PBEsol run on monoclinic Cd3 Hg3 Se2 Te4 (Cm), +2.4% [010] uniaxial strain, lateral dimensions fixed finished: strain energy = 3.583 meV atom⁻¹, uniaxial stress σ (positive in tension) = 1.444 GPa
PBEsol+DMFT run on tetragonal N1 Sc2 Ti1 Zn1 (P4/mmm) finished: largest local d moment surviving at long times in the paramagnet = 0.196 Bohr magnetons, largest unscreened (instantaneous) d-shell local moment = 1.622 Bohr magnetons, quasiparticle mass enhancement factor m*/mb = 1.159
PBEsol run on tetragonal Ga1 Ge1 W4 (P4/mmm) finished: ρλ along the c-axis = 8.041 10⁻¹⁶ Ω m²
r2SCAN run on tetragonal silver lanthanum molybdate (I-4), -1.5% (001) biaxial strain finished: strain energy = 2.932 meV atom⁻¹, mean biaxial stress (tension positive) = -2.300 GPa
r2SCAN run on trigonal Cs2 Lu1 S4 Y1 (P-3m1) finished: total (electronic + ionic) dielectric constant = 11
MACE-MPA-0 (machine-learned potential) run on RbKLi2Se2 (P4mm) finished: Voigt–Reuss–Hill shear modulus = 14.28 GPa, isotropic Young's modulus in the Voigt–Reuss–Hill (VRH) scheme = 35.12 GPa, C11 = 49.56 GPa, C12 = 8.39 GPa, C13 = 13.31 GPa, C33 = 29.29 GPa
r2SCAN run on monoclinic Hf1 Mg1 O5 Si1 (Cc), at 4 gigapascals finished: longest center-to-vertex distance in the Mg coordination polyhedron = 2.131 Å, ΔV/V0 = -3.242 %
optB88-vdW run on tetragonal Ba1 Cu2 Mg2 (I4/mmm) finished: average DOS within approximately ±0.2 eV of the Fermi level = 0.537 states/eV per atom
r2SCAN run on tetragonal Ca1 Ni1 P2 Pd1 (I-4m2), [001] axis strained uniaxially by +3.6% (remark: without LO-TO splitting) finished: highest Γ-point phonon frequency = 354 cm-1
HSE06 run on PdNi2Sn4 (R-3m), at 4 GPa finished: average DOS within approximately ±0.2 eV of the Fermi level = 0.259 states/eV per atom
OFR2 run on CdPO2Cl (P21/m) finished: harmonic mean of the directional hole effective masses = 1.297 m_e
PBEsol run on triclinic Ba1 Cu2 S3 Se1 Si1 (P1), at the lattice parameters of BaCu2GeS3Se finished: min. optical phonon freq. at Γ (imag. as negative) = 34.87 cm-1
PBEsol run on Cu2InMnSe4 (I-42m) finished: C13 = 58.20 GPa, C33 = 80.52 GPa, C44 = 20.53 GPa, maximum local spin moment = 3.792 Bohr magnetons, isotropic Poisson ratio (VRH) = 0.391, longitudinal wave speed cL in a polycrystal = 3.905 km s⁻¹
Stillinger-Weber (force field) run on trigonal Hg4 S3 Te1 (P3m1) finished: min. optical phonon freq. at Γ (imag. as negative) = 31.49 cm-1
PBEsol run on orthorhombic Fe1 Rh1 Zr2 (Cmmm) (remark: doubtful: it relaxed to a cell whose proportions differ from the given one's by over 8%) finished: V/N = 16 A^3/atom
mBJ run on trigonal Al2 Ga1 N1 P2 (P3m1), -1% (0001) biaxial strain finished: calculated lowest direct band-gap energy E_dir = 0.865 eV
r²SCAN+rVV10 run on rhombohedral Au1 Ga1 O2 (R-3m), at 20 gigapascals finished: V/N = 11 A^3/atom
PET-MAD-S 1.6 (machine-learned potential) run on trigonal Ag1 F6 K1 Si1 (P312) finished: B0 = 30 GPa
PET-OMat-S+D3(BJ) (machine-learned potential) run on triclinic Br5 H2 Sc1 (P1) finished: B0 = 12 GPa
HSE06 run on AlB4N5 (R3m), at 20 GPa finished: calculated lowest direct band-gap energy E_dir = 5.412 eV
r2SCAN run on Mg5SSe4 (I4/mmm), -1.5% biaxial strain in the (001) plane finished: perpendicular strain ε⊥ along the (001) normal = 0.919 %
HSE06 run on monoclinic As1 In4 N2 P1 (Pm) (remark: without LO-TO splitting) finished: highest Γ-point phonon frequency = 509 cm-1
r2SCAN run on tetragonal Hf3 Se2 (I4/mmm) finished: average DOS within approximately ±0.2 eV of the Fermi level = 0.290 states/eV per atom
PBEsol run on Ga5Al2PAs6 (R3m) finished: Voigt–Reuss–Hill shear modulus = 43.17 GPa, isotropic Young's modulus in the Voigt–Reuss–Hill (VRH) scheme = 108.0 GPa, C11 = 137.3 GPa, C12 = 43.37 GPa, C13 = 35.20 GPa